Simulation summary

CHf8N7 [P2/m] | r²SCAN-L | density of electronic states g(E) within roughly 0.4 eV on either side of the Fermi level: 0.226 states/eV per atom
intermetallic Zr3Ir [I-42m] | HSE06 | density of electronic states g(E) within roughly 0.4 eV on either side of the Fermi level: 0.886 states/eV per atom
CLa4Se3 [P2/c], neutral Se on the C site (Se_C), 32-atom host supercell | HSE06 | density of electronic states g(E) within roughly 0.4 eV on either side of the Fermi level: 0.339 states/eV per atom
intermetallic MgLaPtIn3 [Pmma] | r2SCAN | density of electronic states g(E) within roughly 0.4 eV on either side of the Fermi level: 0.318 states/eV per atom
Heusler Co2MnSi [Fm-3m], Li on the Co site (Li_Co), sublattice concentration 1/16 | PBEsol | density of electronic states g(E) within roughly 0.4 eV on either side of the Fermi level: 0.374 states/eV per atom | spin polarization P close to the Fermi level: 70.05 % | total spin moment ms of the cell: 38 μ_B | maximum site-projected spin moment: 2.942 μ_B
intermetallic Hf5IrGa2 [Fmmm], neutral Hf vacancy (V_Hf) (6-fold site), 32-atom host supercell | vdW-DF-cx | density of electronic states g(E) within roughly 0.4 eV on either side of the Fermi level: 0.929 states/eV per atom
Hf2NbSiC4 [Pmc21] | LDA | density of electronic states g(E) within roughly 0.4 eV on either side of the Fermi level: 0.337 states/eV per atom
yttrium hafnium nitride (Y2HfN3) [I4/mmm], La on the Y site (La_Y), sublattice concentration 1/10 | HSE06 | density of electronic states g(E) within roughly 0.4 eV on either side of the Fermi level: 0.158 states/eV per atom
A15 SnTa3 | HSEsol | density of electronic states g(E) within roughly 0.4 eV on either side of the Fermi level: 0.781 states/eV per atom
intermetallic ZrIr2Ni [P4/mmm], Hf on the Zr site (Hf_Zr), Hf doping level: 12.5% | r2SCAN | density of electronic states g(E) within roughly 0.4 eV on either side of the Fermi level: 0.738 states/eV per atom
intermetallic Ba2Rh3IrSn4 [P-4m2] | mBEEF | density of electronic states g(E) within roughly 0.4 eV on either side of the Fermi level: 0.604 states/eV per atom
intermetallic Ag5Al [Cmmm] | HISS | density of electronic states g(E) within roughly 0.4 eV on either side of the Fermi level: 0.249 states/eV per atom